Computed values

| compound | case | functional | remark | result |
|---|---|---|---|---|
| anatase-type TiO2 doped with 2 Ti-site Ga and 2 O-site Cl per 8 formula units | most favorable arrangement found, P21 symmetry, no external stress | DFT (PBEsol) | not checked against measurements; the anatase cell is probably only metastable | lowest zone-center optical phonon (24-atom cell, no LO-TO splitting) 64 cm-1; highest zone-center optical phonon (24-atom cell, no LO-TO splitting) 861 cm-1 |
| Ba-substituted perovskite SrTiO3 (1 Ba on Sr sites per 4 formula units) | (110) film clamped to the lattice of SrRuO3, space group Pm | DFT (PBEsol) | not checked against measurements; functionals give different space groups; for one orientation of the dopants | lowest zone-center optical phonon (20-atom cell, no LO-TO splitting) 40 cm-1; highest zone-center optical phonon (20-atom cell, no LO-TO splitting) 819 cm-1 |
| Be-doped rock-salt MgO (4 Be replacing Mg in 16 formula units) | single quasirandom supercell, space group P1, (111) film with in-plane lattice fixed to that of TiN | DFT (PBEsol) | not checked against measurements; for one orientation of the dopants | lowest zone-center optical phonon (32-atom cell, no LO-TO splitting) 166 cm-1; highest zone-center optical phonon (32-atom cell, no LO-TO splitting) 946 cm-1 |
| perovskite SrTiO3 | (111) film at -2% biaxial strain, space group P-1 | DFT (PBEsol) | not checked against measurements | lowest zone-center optical phonon (20-atom cell, no LO-TO splitting) 42 cm-1; highest zone-center optical phonon (20-atom cell, no LO-TO splitting) 845 cm-1 |
| rutile TiO2 supercell (12 formula units) containing 1 oxygen vacancy and 2 Bi substituting for Ti | lowest-energy configuration found, zero stress, space group Pm | DFT (PBEsol) | not checked against measurements; the rutile cell is partly reconstructed; the rutile cell can't hold a distortion that may lower it | lowest zone-center optical phonon (35-atom cell, no LO-TO splitting) 17 cm-1; highest zone-center optical phonon (35-atom cell, no LO-TO splitting) 851 cm-1 |
| rutile TiO2 supercell (8 formula units) containing 1 oxygen vacancy and 2 Al substituting for Ti | stress-free Cm structure, most stable atomic arrangement found | DFT (PBEsol) | not checked against measurements; a lower form of the rutile cell exists | lowest zone-center optical phonon (23-atom cell, no LO-TO splitting) 93 cm-1; highest zone-center optical phonon (23-atom cell, no LO-TO splitting) 851 cm-1 |
| anatase TiO2 with 1 Be_Ti + 1 Be_i per 8 f.u. | most favorable arrangement found, P1 symmetry, no external stress | DFT (PBEsol) | not checked against measurements | lowest zone-center optical phonon (25-atom cell, no LO-TO splitting) 72 cm-1; highest zone-center optical phonon (25-atom cell, no LO-TO splitting) 1031 cm-1 |
| rutile TiO2 with 1 Ti replaced by B and 1 interstitial hydrogen in a supercell of 8 formula units | most favorable arrangement found, P1 symmetry, no external stress | DFT (PBEsol) | not checked against measurements | lowest zone-center optical phonon (25-atom cell, no LO-TO splitting) 82 cm-1; highest zone-center optical phonon (25-atom cell, no LO-TO splitting) 3099 cm-1 |
| perovskite BaTiO3:N,F (1 N_O + 1 F_O per 8 f.u.) | stress-free Cm structure, most stable atomic arrangement found | DFT (PBEsol) | not checked against measurements | lowest zone-center optical phonon (40-atom cell, no LO-TO splitting) 93 cm-1; highest zone-center optical phonon (40-atom cell, no LO-TO splitting) 883 cm-1 |
| a (001) superlattice of perovskite SrTiO3 and BaTiO3 | 3 and 1 cation planes in turn, stress-free, space group Pc | DFT (PBEsol) | not checked against measurements | lowest zone-center optical phonon (40-atom cell, no LO-TO splitting) 35 cm-1; highest zone-center optical phonon (40-atom cell, no LO-TO splitting) 817 cm-1 |
| Al-doped, O-deficient anatase TiO2 (2 Al_Ti + 1 V_O in 16 f.u.) | space group P1, single quasi-random configuration, relaxed stress-free cell | DFT (PBEsol) | not checked against measurements | lowest zone-center optical phonon (47-atom cell, no LO-TO splitting) 66 cm-1; highest zone-center optical phonon (47-atom cell, no LO-TO splitting) 908 cm-1 |
| anatase TiO2 | (100) film at -3% biaxial strain, space group Imma | DFT (PBEsol) | not checked against measurements; its symmetry isn't settled; a negative frequency is imaginary | lowest zone-center optical phonon (24-atom cell, no LO-TO splitting) -13 cm-1; highest zone-center optical phonon (24-atom cell, no LO-TO splitting) 852 cm-1 |
| rutile TiO2 | (110) film strained 25% of the way to the lattice of IrO2, space group Cmm2 | DFT (PBEsol) | not checked against measurements | lowest zone-center optical phonon (24-atom cell, no LO-TO splitting) 37 cm-1; highest zone-center optical phonon (24-atom cell, no LO-TO splitting) 800 cm-1 |
| Ca-substituted Ruddlesden-Popper Sr3Ti2O7 (4 Ca on Sr sites per 2 f.u.) | lowest arrangement found, stress-free, space group Cmc21 | DFT (PBEsol) | not checked against measurements | lowest zone-center optical phonon (24-atom cell, no LO-TO splitting) 71 cm-1; highest zone-center optical phonon (24-atom cell, no LO-TO splitting) 802 cm-1 |
| rutile TiO2 | (111) film at 50% of the full misfit strain on RuO2, space group C2/m | DFT (PBEsol) | not checked against measurements | lowest zone-center optical phonon (24-atom cell, no LO-TO splitting) 20 cm-1; highest zone-center optical phonon (24-atom cell, no LO-TO splitting) 809 cm-1 |
| rutile TiO2 supercell (12 formula units) containing 1 oxygen vacancy and 2 Lu substituting for Ti | lowest-energy configuration found, zero stress, space group Pm | DFT (PBEsol) | not checked against measurements; the rutile cell can't hold a distortion that may lower it | lowest zone-center optical phonon (35-atom cell, no LO-TO splitting) 37 cm-1; highest zone-center optical phonon (35-atom cell, no LO-TO splitting) 830 cm-1 |